* Si(100)-(2×1):H with one H bonded to each Si of every dimer, band of the bend of SiH bonded to three Si (2 modes per cell) at the reacting site before the step Si-H* + Si(nPr)(OMe)3 → Si-Si(nPr)(OMe)2* + MeOH, cell covering 1.2 square nanometres: r2SCAN+rVV10 (remark: not checked against measurements; this method's intensities are noisy on Si and Ge, and weak ones by twofold or more) infrared band strength per cell for out-of-plane polarisation 0.9 km/mol
* amorphous SiO2 with 4.1 OH per nm², band of the symmetric C-H stretch of CH3 bonded to C (one mode per cell) at the reacting site after the step O-H* + Si(nPr)Cl3 → O-Si(nPr)Cl2* + HCl, 1.5 nm² cell: PBEsol (remark: not checked against measurements; one small patch, and a learned potential made the glass; the product may have lower forms; rough, from few k-points) in-plane IR intensity per cell (x + y) 14 km/mol